Computed values

Calculations on a (100)-oriented MgSO4 surface [I-4] (10.4 Å film) with HSEsol yield a valence band maximum below the vacuum level of 9.5 eV.

With DFT-LDA, we obtain for antimony-site indium in Zr6RhSb2 [P31m] (1 in 6) a density of states within about 0.4 eV of the Fermi energy of 0.934 states/eV per atom.

Calculations on Ag3Zn3Al2 [C2/m] with HSE06 hybrid DFT yield a density of states within about 0.2 eV of the Fermi energy of 0.205 states/eV per atom.

With HSE06+D3(BJ), we obtain for a neutral missing oxygen atom (site 2 of 5) in Be2H3BO5 [P1] (33-atom cell) a calculated widest band gap in the vicinity of the Fermi level of 5.728 eV and a calculated E_LUMO − E_HOMO of 5.728 eV.

Calculations on Nb2Ru [P-3m1] with MS-PBEl yield a calculated energy gap of 0.0 eV.

With DFT (PBEsol), we obtain for MgPb3S2Se2 [R-3m] a G_H of 29.29 GPa, a Young's modulus (Voigt–Reuss–Hill average) of 75.56 GPa, a single-crystal elastic constant C11 of 90.17 GPa, a single-crystal elastic constant C12 of 40.49 GPa, a single-crystal elastic constant C13 of 46.49 GPa and a single-crystal elastic constant C33 of 92.18 GPa.

Calculations on the (110) surface of In2AlP3 [Cmc21] (4.0 Å film) with r²SCAN+rVV10 yield a calculated E_g^dir of 2.619 eV.

With HSE06 hybrid DFT, we obtain for a neutral Sn vacancy (next to 2 Ge and 2 Si) in Sn2Ge5Si [Pm] (32-atom cell, from the pure elements) (remark: doubtful: it includes the strain energy of another functional's geometry) an E_f of 3.7 eV.

In experiments on CdS (P63mc), the electron affinity is 4.5 eV (approximate value). With HSE12s, we obtain for a (11-20)-oriented CdS surface [R3m] (8.2 Å film) an electron affinity of 3.9 eV.

With MACE-MPA-0 (machine-learned potential), we obtain for phosphorus-site tellurium (site 1 of 5) in GaAl5P5As [Pm] (1 in 10) a substitution energy of 0.9 eV.

With EV93, we obtain for a neutral Al-on-Ta antisite (site 2 of 2) in LaAlTa2O8 [Cm] (24-atom cell) (remark: doubtful: the run may have ended in a false, metastable or unconverged electronic or spin state) a net spin magnetisation per cell of 0.003 μ_B and a highest spin moment of any atom of 0.007 μ_B.

Calculations on a (001)-oriented Mg2LaPd surface [Cmcm] (12.4 Å film) with DFT (PBEsol) yield a density of states within about 0.2 eV of the Fermi energy of 0.511 states/eV per atom.

Calculations on PbSnO3 [C2/c] with HSE06 hybrid DFT yield an a-axis lattice constant of 9.941 Å, a b-axis length of 5.772 Å and a c-axis length of 9.979 Å.

With DFT (PBEsol), we obtain for fluorine-site selenium in RbH2OF [Pnma] (1 in 8) a calculated widest band gap in the vicinity of the Fermi level of 3.367 eV and a calculated E_LUMO − E_HOMO of 0.306 eV.

Calculations on Cs substituting for Fr in FrK2F3 [P-3m1] (1 in 9) with r2SCAN meta-GGA yield an a-axis lattice constant of 3.962 Å, a c-axis length of 9.697 Å, an average of the 6 shortest interatomic distances from the doping site of 2.970 Å and a ΔV/V (per-atom volumes) of -0.334 %.

Calculations on a (010)-oriented SrYAuSe3 surface [P2_1/m] (10.2 Å film) with r2SCAN meta-GGA yield an E_surf of 0.6 J m-2.